First-principles data

Q: What does r2SCAN+rVV10 give for Lu2VO4(AsO4) (space group #119)?
A: The crystal density is 6.66 g/cc and the atomisation energy per atom is 6.29 eV/atom.

Q: What does r2SCAN give for a (111) slab of TiFeCo2 (space group #123)?
A: The work function Φ is 4.15 eV.

Task: estimate the r2SCAN result for Pt3Pb2 (space group #62).
Answer: shear modulus G 21 GPa and E-modulus 60 GPa

Q: What does r2SCAN give for Dy4Cu6S9 (space group #164) (remark: 4f moments left out)?
A: The magnetic moment per atom is 0.00 μB/atom.

Task: estimate the r2SCAN+rVV10 result for a (101) slab of niobium(V) oxytriiodide (NbOI3) (space group #5).
Answer: surface energy per unit area 0.17 J/m2

Q: What does r2SCAN give for Cs3Ge8Si15 (space group Pm-3n)?
A: The volume is 22.1 Å³/atom.

Task: estimate the r2SCAN result for a (110) slab of Li3Sn (space group #225).
Answer: surface energy per unit area 0.69 J/m2

Q: What does r2SCAN give for FeGa (space group C2/m)?
A: The magnetic moment per atom is 0.00 μB/atom.

Q: What does r2SCAN give for LaAl3Te6 (space group #97)?
A: The bulk modulus K is 26 GPa.

Task: estimate the r2SCAN+rVV10 result for Sr3PbSe4 (space group #217).
Answer: formation energy -1.95 eV/atom

Q: What does r2SCAN give for a (001) slab of RbPtGa6 (space group #123)?
A: The work function Φ is 2.11 eV.

Q: What does HSE06 give for Ga2(SeO4)3 (space group R-3)?
A: The formation energy is -0.96 eV/atom.
In the lab, Ga2(SeO4)3 (phase not stated) shows a formation enthalpy of -472.8 kcal/mol (298 K).